Calculated properties

Au3Ag4In5 (space group P3m1), +1% biaxial strain in the (0001) plane, other dimensions held by PBE+D3(BJ) -> electronic DOS in a window of about ±0.4 eV centered on the Fermi energy 0.349 states/eV per atom, energy difference ΔE with respect to the unstrained lattice 1.915 meV per atom, direction-averaged in-plane stress σ_ip (positive for tension) 1.477 GPa